DFT results

hybrid DFT (HSE06) predicts that a (110)-oriented surface of tetragonal MgScNi (P4/mmm, no. 123) (4.5 Å film) has a density of states within about 0.2 eV of the Fermi level of 0.558 states/eV per atom.
HISS predicts that a (101̄0)-oriented surface of hexagonal Zr₆GeBi₂ (P6̄2m, no. 189) (6.6 Å film) (remark: doubtful: the average over energy may be far from the value at the Fermi level itself, and can even change the other way) has a density of states within about 0.2 eV of the Fermi level of 0.517 states/eV per atom.
hybrid DFT (HSE06) gives the (11-20) surface of BaSrIrGa (R3m) (8.7 Å film) a density of states within about 0.2 eV of the Fermi level of 0.539 states/eV per atom.
HISS gives a (100)-oriented surface of tetragonal YFe₄Si₂ (P4₂/mnm, no. 136) (7.0 Å film) a density of states within about 0.2 eV of the Fermi level of 0.329 states/eV per atom, a spin polarisation near the Fermi level of 39.12 % and a largest spin moment on one atom of 2.930 μB.
DFT (r2SCAN) predicts that a sheet of Na2TcI6 (R-3) (1 layer) has a density of states within about 0.2 eV of the Fermi level of 1.518 states/eV per atom.
DFT (PBEsol) predicts that the (001) surface of YRuO3 (Pnma) (10.2 Å film) has a density of states within about 0.2 eV of the Fermi level of 0.496 states/eV per atom, a spin polarisation near the Fermi level of -28.68 % and a largest spin moment on one atom of 0.652 μB.
MVS predicts that the (001) surface of ZrTa8Nb2 (C2/m) (21.4 Å film) has a density of states within about 0.2 eV of the Fermi level of 1.178 states/eV per atom.
rev-vdW-DF2 gives a (110) film of Y2PtIn (about 10 Å thick (on the ordered crystal's own axes), with Ga for the outermost In) a density of states within about 0.2 eV of the Fermi level of 0.664 states/eV per atom.
DFT (r2SCAN) predicts that the (10-11) surface of BaCu4P2 (R-3m) (6.9 Å film) (remark: doubtful: the cells may differ in a second way, such as a distortion that only some of them made, so their differences needn't come from the stated change) has a density of states within about 0.2 eV of the Fermi level of 0.225 states/eV per atom.
DFT (PBEsol) gives a (112̄0)-oriented surface of rhombohedral PdAuBi₆ (R3̄, no. 148) (7.0 Å film) a density of states within about 0.2 eV of the Fermi level of 0.419 states/eV per atom.
DFT (PBEsol) predicts that a (101̄1)-oriented surface of hexagonal thulium trihydride (TmH₃) (P6₃/mmc, no. 194) (8.3 Å film) has a density of states within about 0.2 eV of the Fermi level of 1.819 states/eV per atom, a spin polarisation near the Fermi level of -93.32 % and a largest spin moment on one atom of 1.555 μB.
MS-B86bl predicts that tetragonal LaPd₂SbP (P4/nmm, no. 129) (remark: doubtful) has a density of states within about 0.2 eV of the Fermi level of 0.348 states/eV per atom.
hybrid DFT (HSE06) gives tetragonal YIr₂GaSi (P4/nmm, no. 129) a density of states within about 0.2 eV of the Fermi level of 0.451 states/eV per atom.
hybrid DFT (HSE06) predicts that hexagonal Sc₆PtTe₂ (P6̄2m, no. 189) has a density of states within about 0.2 eV of the Fermi level of 0.844 states/eV per atom.
WC gives a (100) film of CaPdAuGa₂ (about 8 Å thick (on the ordered crystal's own axes), with Cd for the outermost Au) a density of states within about 0.2 eV of the Fermi level of 0.558 states/eV per atom.
DFT (r2SCAN) predicts that the (100) surface of MnPt2Cu6 (C2/m) (21.0 Å film) (remark: not the ground state) has a density of states within about 0.2 eV of the Fermi level of 0.342 states/eV per atom, a spin polarisation near the Fermi level of -4.74 % and a largest spin moment on one atom of 3.989 μB.
DFT (LDA) predicts that a (112̄0)-oriented surface of rhombohedral BaMgPdAl (R3m, no. 160) (11.2 Å film) has a density of states within about 0.2 eV of the Fermi level of 0.789 states/eV per atom.
r2SCAN+rVV10 gives ReOF2 (C2/m) a density of states within about 0.2 eV of the Fermi level of 0.186 states/eV per atom.
HISS gives α-Ti (P63/mmc) a density of states within about 0.2 eV of the Fermi level of 0.510 states/eV per atom and a mean Fermi velocity of 4.743 10⁵ m/s.
BEEF-vdW predicts that orthorhombic MgHf₃N (Cmcm, no. 63) has a density of states within about 0.2 eV of the Fermi level of 0.584 states/eV per atom.
DFT (r2SCAN) gives trigonal YPd₂ZnGa₂ (P3̄m1, no. 164) a density of states within about 0.2 eV of the Fermi level of 0.410 states/eV per atom.
DFT (r2SCAN) gives a (110) film of FeSi (about 14 Å thick) a density of states within about 0.2 eV of the Fermi level of 0.287 states/eV per atom.
DFT (LDA) gives a sheet of monoclinic Ta₄WSe₁₀ (Cm, no. 8) (2 layers) a density of states within about 0.2 eV of the Fermi level of 0.504 states/eV per atom.
DFT (PBEsol) predicts that rhombohedral FeCo₂Ni₂ (R3̄m, no. 166) has a density of states within about 0.2 eV of the Fermi level of 0.892 states/eV per atom, a spin polarisation near the Fermi level of -56.03 % and a largest spin moment on one atom of 2.381 μB.